Computed values

compound & case & functional & remark & result \\
\hline
displacement of 2 H$_{2}$O from aqueous [V(H$_{2}$O)$_{6}$]³⁺ by one C$_{3}$H$_{2}$O$_{4}$²⁻ ion to form [V(C$_{3}$H$_{2}$O$_{4}$)(H$_{2}$O)$_{4}$]⁺ & ligand, in any protonation state: malonate & LC-ωPBE-D3(BJ)/SMD//B3LYP-D4 with no outer waters & the same calculation in ωB97M-V/SMD missed its lab check; the method's mean absolute error on like measurements is 10.4 log units & log10 of the binding constant at 25 °C 26.4 \\
[Cr(C$_{3}$H$_{4}$N$_{2}$)(H$_{2}$O)$_{5}$]^3+ + C$_{3}$H$_{4}$N$_{2}$ <=> [Cr(C$_{3}$H$_{4}$N$_{2}$)$_{2}$(H$_{2}$O)$_{4}$]^3+ + H$_{2}$O (aqueous) & ligand, in any protonation state: pyrazole & PBE0-D3(BJ)/SMD//B3LYP-D4 with no outer waters & the same calculation in ωB97M-V/SMD missed its lab check; the method's mean absolute error on like measurements is 10.0 log units & log10 of the binding constant at 25 °C 4.5 \\
reaction of aqueous Ag(C$_{2}$H$_{3}$O$_{2}$)(H$_{2}$O)$_{2}$ with C$_{2}$H$_{3}$O$_{2}$⁻ to form Ag(C$_{2}$H$_{3}$O$_{2}$)$_{2}$(H$_{2}$O)⁻ and H$_{2}$O & ligand, in any protonation state: acetate & ωB97M-V/SMD//B3LYP-D4 with 12 explicit outer waters & this method missed its lab check; the method's mean absolute error on like measurements is 2.5 log units & log10 of the binding constant at 25 °C 0.0; standard Gibbs energy of reaction at 25 °C 0.0 kJ/mol \\
[Y(H$_{2}$O)$_{8}$]3+ + Br- = [YBr(H$_{2}$O)$_{7}$]2+ + H$_{2}$O (aqueous) & - & ωB97M-V/SMD//B3LYP-D4 with 12 explicit outer waters & this method missed its lab check; the method's mean absolute error on like measurements is 2.5 log units; a species may have a lower form & log10 of the binding constant at 25 °C -2.2; standard Gibbs energy of reaction at 25 °C 12.5 kJ/mol \\
reaction of [Ba(H$_{2}$O)$_{9}$]²⁺ with C$_{3}$H$_{2}$O$_{4}$²⁻ in water to give [Ba(C$_{3}$H$_{2}$O$_{4}$)(H$_{2}$O)$_{6}$] and 3 H$_{2}$O & ligand, in any protonation state: malonate & ωB97M-V/SMD//B3LYP-D4 with 12 explicit outer waters & this method missed its lab check; the method's mean absolute error on like measurements is 2.5 log units & log10 of the binding constant at 25 °C 0.4; standard Gibbs energy of reaction at 25 °C -2.3 kJ/mol \\
the aqueous equilibrium [Al(H2O)6]³⁺ + C9H6NO⁻ ⇌ [Al(C9H6NO)(H2O)4]²⁺ + 2 H2O & ligand, in any protonation state: 8-hydroxyquinolinate & r2SCAN-D4/SMD//B3LYP-D4 with 12 explicit outer waters & the same calculation in ωB97M-V/SMD missed its lab check; the method's mean absolute error on like measurements is 2.9 log units & log10 of the binding constant at 25 °C 10.2 \\
reaction of [Co(H$_{2}$O)$_{6}$]²⁺ with C$_{7}$H$_{3}$NO$_{4}$²⁻ in water to give [Co(C$_{7}$H$_{3}$NO$_{4}$)(H$_{2}$O)$_{3}$] and 3 H$_{2}$O & ligand, in any protonation state: dipicolinate & PBE0-D3(BJ)/SMD//B3LYP-D4 with 12 explicit outer waters & the same calculation in ωB97M-V/SMD missed its lab check; the method's mean absolute error on like measurements is 3.3 log units; a structure keeps a stray imaginary mode & log10 of the binding constant at 25 °C 12.3 \\
the aqueous equilibrium [Ga(H2O)6]³⁺ + C6H6NO6³⁻ ⇌ [Ga(C6H6NO6)(H2O)2] + 4 H2O & ligand, in any protonation state: nitrilotriacetate & ωB97M-V/SMD//B3LYP-D4 with 12 explicit outer waters & this method missed its lab check; the method's mean absolute error on like measurements is 2.5 log units & log10 of the binding constant at 25 °C 25.7; standard Gibbs energy of reaction at 25 °C -146.5 kJ/mol \\
anation of [V(H$_{2}$O)$_{6}$]³⁺ by C$_{2}$H$_{4}$NO$_{2}$⁻ in aqueous medium to yield [V(C$_{2}$H$_{5}$NO$_{2}$)(OH)(H$_{2}$O)$_{4}$]²⁺ and H$_{2}$O & ligand, in any protonation state: glycinate & ωB97M-V/SMD//B3LYP-D4 with 12 explicit outer waters & this method missed its lab check; the method's mean absolute error on like measurements is 2.5 log units & log10 of the binding constant at 25 °C 8.6; standard Gibbs energy of reaction at 25 °C -48.9 kJ/mol \\
aqueous equilibrium [ScCl(H2O)5]²⁺ + Cl⁻ ⇌ [ScCl2(H2O)5]⁺ & - & PBE0-D3(BJ)/SMD//B3LYP-D4 with 12 explicit outer waters & the same calculation in ωB97M-V/SMD missed its lab check; the method's mean absolute error on like measurements is 3.3 log units & log10 of the binding constant at 25 °C -2.4 \\
the aqueous equilibrium [Cd(C3H4N2)(H2O)5]²⁺ + C3H4N2 ⇌ [Cd(C3H4N2)2(H2O)4]²⁺ + H2O & ligand, in any protonation state: imidazole & PBE0-D3(BJ)/SMD//B3LYP-D4 with 12 explicit outer waters & the same calculation in ωB97M-V/SMD missed its lab check; the method's mean absolute error on like measurements is 3.3 log units & log10 of the binding constant at 25 °C 1.0 \\
reaction of aqueous Ag(C$_{2}$H$_{2}$N$_{3}$)(H$_{2}$O) with C$_{2}$H$_{2}$N$_{3}$⁻ to form Ag(C$_{2}$H$_{2}$N$_{3}$)$_{2}$⁻ and H$_{2}$O & ligand, in any protonation state: 1,2,4-triazole & r2SCAN-D4/SMD//B3LYP-D4 with no outer waters & the same calculation in ωB97M-V/SMD missed its lab check; the method's mean absolute error on like measurements is 10.1 log units & log10 of the binding constant at 25 °C 11.2 \\
[Rh(H$_{2}$O)$_{6}$]^3+ + NH$_{3}$ <=> [Rh(NH$_{3}$)(H$_{2}$O)$_{5}$]^3+ + H$_{2}$O (aqueous) & - & DLPNO-CCSD(T)/CBS//B3LYP-D4 plus ωB97M-V/SMD solvation with no outer waters & the same calculation in ωB97M-V/SMD missed its lab check; the method's mean absolute error on like measurements is 9.5 log units & log10 of the binding constant at 25 °C 15.4 \\
ligand exchange reaction [NiI(H$_{2}$O)$_{5}$]⁺ + I⁻ → [NiI$_{2}$(H$_{2}$O)$_{4}$] + H$_{2}$O in water & - & r2SCAN-D4/SMD//B3LYP-D4 with no outer waters & the same calculation in ωB97M-V/SMD missed its lab check; the method's mean absolute error on like measurements is 10.1 log units & log10 of the binding constant at 25 °C 1.6 \\
[Au(C$_{2}$H$_{4}$O$_{2}$)(OH)(H$_{2}$O)$_{2}$]²⁺ + C$_{2}$H$_{3}$O$_{2}$⁻ = [Au(C$_{2}$H$_{3}$O$_{2}$)$_{2}$(H$_{2}$O)$_{2}$]⁺ + H$_{2}$O (aqueous) & ligand, in any protonation state: acetate & DLPNO-CCSD(T)/CBS//B3LYP-D4 plus ωB97M-V/SMD solvation with no outer waters & the same calculation in ωB97M-V/SMD missed its lab check; the method's mean absolute error on like measurements is 9.5 log units & log10 of the binding constant at 25 °C 20.1 \\
SO$_{4}$²⁻ binding to [Ir(H$_{2}$O)$_{6}$]³⁺ in water to give [Ir(SO$_{4}$)(H$_{2}$O)$_{5}$]⁺ with release of H$_{2}$O & ligand, in any protonation state: sulfate & ωB97M-V/C-PCM//B3LYP-D4 with no outer waters & the same calculation in ωB97M-V/SMD missed its lab check & log10 of the binding constant at 25 °C 31.6 \\
reaction [Ag(C$_{2}$H$_{7}$NO)(H$_{2}$O)]⁺ + C$_{2}$H$_{7}$NO ⇌ [Ag(C$_{2}$H$_{7}$NO)$_{2}$]⁺ + H$_{2}$O in aqueous solution & ligand, in any protonation state: ethanolamine & PBE0-D3(BJ)/SMD//B3LYP-D4 with 12 explicit outer waters & the same calculation in ωB97M-V/SMD missed its lab check; the method's mean absolute error on like measurements is 3.3 log units & log10 of the binding constant at 25 °C 4.1 \\
the aqueous equilibrium [Ni(H2O)6]²⁺ + C6H18N4 ⇌ [Ni(C6H18N4)(H2O)2]²⁺ + 4 H2O & ligand, in any protonation state: triethylenetetramine & r2SCAN-D4/SMD//B3LYP-D4 with no outer waters & the same calculation in ωB97M-V/SMD missed its lab check; the method's mean absolute error on like measurements is 10.1 log units & log10 of the binding constant at 25 °C 27.8 \\
the aqueous equilibrium [Cu(H2O)6]²⁺ + C6H5O3⁻ ⇌ [Cu(C6H5O3)(H2O)4]⁺ + 2 H2O & ligand, in any protonation state: maltolate & ωB97M-V/C-PCM//B3LYP-D4 with no outer waters & the same calculation in ωB97M-V/SMD missed its lab check & log10 of the binding constant at 25 °C 25.8 \\
reaction of [Zn(H$_{2}$O)$_{6}$]²⁺ with C$_{7}$H$_{3}$NO$_{4}$²⁻ in water to give [Zn(C$_{7}$H$_{3}$NO$_{4}$)(H$_{2}$O)$_{4}$] and 2 H$_{2}$O & ligand, in any protonation state: dipicolinate & PBE0-D3(BJ)/SMD//B3LYP-D4 with no outer waters & the same calculation in ωB97M-V/SMD missed its lab check; the method's mean absolute error on like measurements is 10.0 log units & log10 of the binding constant at 25 °C 15.9 \\
the aqueous equilibrium [Au(C3H4N2)(H2O)]⁺ + C3H4N2 ⇌ [Au(C3H4N2)2]⁺ + H2O & ligand, in any protonation state: pyrazole & ωB97M-V/C-PCM//B3LYP-D4 with no outer waters & the same calculation in ωB97M-V/SMD missed its lab check & log10 of the binding constant at 25 °C 9.8 \\
aqueous equilibrium [Ce(H$_{2}$O)$_{8}$]³⁺ + C$_{2}$H$_{4}$O$_{7}$P$_{2}$⁴⁻ ⇌ [Ce(C$_{2}$H$_{4}$O$_{7}$P$_{2}$)(H$_{2}$O)$_{4}$]⁻ + 4 H$_{2}$O & ligand, in any protonation state: 1-hydroxyethane-1,1-diphosphonate & ωB97M-V/SMD//B3LYP-D4 with no outer waters & this method missed its lab check; the method's mean absolute error on like measurements is 9.3 log units & log10 of the binding constant at 25 °C 31.6; standard Gibbs energy of reaction at 25 °C -180.5 kJ/mol \\
[Fe(NH$_{2}$OH)(H$_{2}$O)$_{5}$]^2+ + NH$_{2}$OH <=> [Fe(NH$_{2}$OH)$_{2}$(H$_{2}$O)$_{4}$]^2+ + H$_{2}$O (aqueous) & ligand, in any protonation state: hydroxylamine & ωB97M-V/SMD//B3LYP-D4 with 12 explicit outer waters & this method missed its lab check; the method's mean absolute error on like measurements is 2.5 log units & log10 of the binding constant at 25 °C 0.3; standard Gibbs energy of reaction at 25 °C -1.4 kJ/mol \\
anation of aqueous [Ru(H$_{2}$O)$_{6}$]²⁺ by Br⁻ yielding [RuBr(H$_{2}$O)$_{5}$]⁺ + H$_{2}$O & - & LC-ωPBE-D3(BJ)/SMD//B3LYP-D4 with no outer waters & the same calculation in ωB97M-V/SMD missed its lab check; the method's mean absolute error on like measurements is 10.4 log units & log10 of the binding constant at 25 °C 9.0 \\
the aqueous equilibrium [Ag(C3H4N2)(OH)] + C3H3N2⁻ ⇌ [Ag(C3H3N2)2]⁻ + H2O & ligand, in any protonation state: pyrazole & ωB97M-V/SMD//B3LYP-D4 with no outer waters & this method missed its lab check; the method's mean absolute error on like measurements is 9.3 log units & log10 of the binding constant at 25 °C 9.9; standard Gibbs energy of reaction at 25 °C -56.5 kJ/mol \\
anation of [Ir(H$_{2}$O)$_{6}$]³⁺ by C$_{6}$H$_{4}$N$_{3}$⁻ in aqueous medium to yield [Ir(C$_{6}$H$_{5}$N$_{3}$)(OH)(H$_{2}$O)$_{4}$]²⁺ and H$_{2}$O & ligand, in any protonation state: benzotriazole & ωB97M-V/C-PCM//B3LYP-D4 with no outer waters & the same calculation in ωB97M-V/SMD missed its lab check & log10 of the binding constant at 25 °C 32.6 \\
reaction of [Zn(H$_{2}$O)$_{6}$]²⁺ with C$_{6}$H$_{15}$NO$_{3}$ in water to give [Zn(C$_{6}$H$_{15}$NO$_{3}$)(H$_{2}$O)$_{2}$]²⁺ and 4 H$_{2}$O & ligand, in any protonation state: triethanolamine & PBE0-D3(BJ)/SMD//B3LYP-D4 with no outer waters & the same calculation in ωB97M-V/SMD missed its lab check; the method's mean absolute error on like measurements is 10.0 log units & log10 of the binding constant at 25 °C 9.6 \\
reaction [Cu(C$_{6}$H$_{5}$N$_{3}$)(H$_{2}$O)$_{2}$]⁺ + C$_{6}$H$_{5}$N$_{3}$ ⇌ [Cu(C$_{6}$H$_{5}$N$_{3}$)$_{2}$(H$_{2}$O)]⁺ + H$_{2}$O in aqueous solution & ligand, in any protonation state: benzotriazole & ωB97M-V/C-PCM//B3LYP-D4 with no outer waters & the same calculation in ωB97M-V/SMD missed its lab check & log10 of the binding constant at 25 °C 2.2 \\
the aqueous equilibrium [Ge(H2O)4]²⁺ + HPO4²⁻ ⇌ [Ge(H2PO4)(OH)(H2O)] + 2 H2O & ligand, in any protonation state: phosphate & PBE0-D3(BJ)/SMD//B3LYP-D4 with 12 explicit outer waters & the same calculation in ωB97M-V/SMD missed its lab check; the method's mean absolute error on like measurements is 3.3 log units & log10 of the binding constant at 25 °C 10.9 \\
[Bi(C$_{2}$H$_{8}$NO)(OH)(H$_{2}$O)$_{5}$]³⁺(aq) + C$_{2}$H$_{7}$NO(aq) ⇌ [Bi(C$_{2}$H$_{6}$NO)(C$_{2}$H$_{8}$NO)(H$_{2}$O)$_{4}$]³⁺(aq) + 2 H$_{2}$O & ligand, in any protonation state: ethanolamine & ωB97M-V/SMD//B3LYP-D4 with no outer waters & this method missed its lab check; the method's mean absolute error on like measurements is 9.3 log units & log10 of the binding constant at 25 °C 8.8; standard Gibbs energy of reaction at 25 °C -50.2 kJ/mol \\
displacement of 2 H$_{2}$O from aqueous [Rh(H$_{2}$O)$_{6}$]³⁺ by one C$_{3}$H$_{2}$O$_{4}$²⁻ ion to form [Rh(C$_{3}$H$_{2}$O$_{4}$)(H$_{2}$O)$_{4}$]⁺ & ligand, in any protonation state: malonate & ωB97M-V/SMD//B3LYP-D4 with no outer waters & this method missed its lab check; the method's mean absolute error on like measurements is 9.3 log units & log10 of the binding constant at 25 °C 28.2; standard Gibbs energy of reaction at 25 °C -161.0 kJ/mol \\
complex-formation equilibrium Cu(H$_{2}$O)$_{4}$⁺ + C$_{7}$H$_{3}$NO$_{4}$²⁻ = Cu(C$_{7}$H$_{3}$NO$_{4}$)(H$_{2}$O)$_{2}$⁻ + 2 H$_{2}$O in aqueous medium & ligand, in any protonation state: dipicolinate & ωB97M-V/SMD//B3LYP-D4 with 12 explicit outer waters & this method missed its lab check; the method's mean absolute error on like measurements is 2.5 log units; a structure keeps a stray imaginary mode & log10 of the binding constant at 25 °C 7.8; standard Gibbs energy of reaction at 25 °C -44.6 kJ/mol \\